Calculations on BaSrPt [P3m1] with r²SCAN+rVV10 yield a colour CIELAB (L*) of 68, a colour CIELAB (a*) of 7, a colour CIELAB (b*) of 22 and a colour CIELAB (C*) of 23.
With DFT-r2SCAN, we obtain for La₂PdPt₃Sb₄ [P-4m2, tetragonal] a colour CIELAB (L*) of 77, a colour CIELAB (a*) of -4, a colour CIELAB (b*) of 4 and a colour CIELAB (C*) of 6.
Calculations on MgPd₉Al₂ [P4/mmm, tetragonal] with DFT-r2SCAN yield a colour CIELAB (L*) of 84, a colour CIELAB (a*) of -2, a colour CIELAB (b*) of 3 and a colour CIELAB (C*) of 4.
Calculations on Ca₃Pd₃Ga₈ [C2/m, monoclinic] with DFT-r2SCAN yield a colour CIELAB (L*) of 83, a colour CIELAB (a*) of -1, a colour CIELAB (b*) of 4 and a colour CIELAB (C*) of 4.